formula; symmetry; functional; result; experiment
Ag2Mn2Fe(PO4)3; C2; r²SCAN+U; "site magnetic moment (max.) 4.32 μB; volume magnetization μ_0M 0.25 T; magnetic energy difference ΔE = E_other − E_FM (lowest-energy other order) -14 meV per magnetic atom"; -
CoMnV4O12 (cobalt manganese vanadium oxide); C2; r²SCAN+U; "site magnetic moment (max.) 4.10 μB; volume magnetization μ_0M 0.38 T; magnetic energy difference ΔE = E_other − E_FM (lowest-energy other order) 1 meV per magnetic atom"; -
Fe3CoGa; R-3m; DFT (r2SCAN); "site magnetic moment (max.) 2.94 μB; volume magnetization μ_0M 1.82 T; Fermi-level spin polarization magnitude 42 %; magnetic energy difference ΔE = E_other − E_FM (lowest-energy other order) 88 meV per magnetic atom"; -
Fe2Co13 intermetallic; P-1; DFT (r2SCAN); "site magnetic moment (max.) 2.91 μB; volume magnetization μ_0M 2.08 T; Fermi-level spin polarization magnitude 61 %; magnetic energy difference ΔE = E_other − E_FM (lowest-energy other order) 81 meV per magnetic atom"; -
fingerite (V6Cu11O26); -; r²SCAN+U; "site magnetic moment (max.) 0.66 μB; volume magnetization μ_0M 0.00 T; magnetic energy difference ΔE = E_other − E_FM (lowest-energy other order) -19 meV per magnetic atom"; -
PtCrO4 (platinum chromium oxide); Cmmm; r²SCAN+U; "site magnetic moment (max.) 2.12 μB; volume magnetization μ_0M 0.38 T; Fermi-level spin polarization magnitude 93 %; magnetic energy difference ΔE = E_other − E_FM (lowest-energy other order) 22 meV per magnetic atom"; -
L10 PtCr; P4/mmm; DFT (r2SCAN); "site magnetic moment (max.) 3.06 μB; volume magnetization μ_0M 0.00 T; Fermi-level spin polarization magnitude 0.00 %; magnetic energy difference ΔE = E_other − E_FM (lowest-energy other order) -429 meV per magnetic atom"; PtCr (CuAu (L1_0) type, P4/mmm): ordered moment = 2.24 μB (for Cr, 298 K, neutron diffraction)
FeIr8; I4/mmm; DFT (r2SCAN); "site magnetic moment (max.) 3.07 μB; volume magnetization μ_0M 0.17 T; Fermi-level spin polarization magnitude 17 %; magnetic energy difference ΔE = E_other − E_FM (lowest-energy other order) 103.5 meV per magnetic atom"; -